First-principles data

Formula  Space group  System  Method  Highest principal lattice thermal conductivity at room temperature from the Peierls–Boltzmann equation with the HSE06 hybrid functional [W/m-K]  Isotopically pure mean κ<sub>L</sub> at room temperature (HSE06, BTE) [W/m-K]  Relative contribution of four-phonon processes to the scattering of heat-carrying modes at room temperature, from the Boltzmann transport equation with HSE06 [%]  κ-weighted median phonon MFP (HSE06, BTE, 300 K) [nm]  Phonon thermal conductivity along a at room temperature from the BTE with HSE06 force constants [W/m-K]  Lattice thermal conductivity along the b axis at room temperature from the Boltzmann transport equation with HSE06 [W/m-K]
GaIn<sub>2</sub>Cu<sub>3</sub>O<sub>6</sub>  C2/m  temperature: 300, grain: 50  hybrid DFT (HSE06)  35.42  22.69  9.1  233.0  15.89  15.84
CaB2O4  Pbcn  temperature: 300  hybrid DFT (HSE06)  7.87  4.25  19.1  4.6  2.16  7.87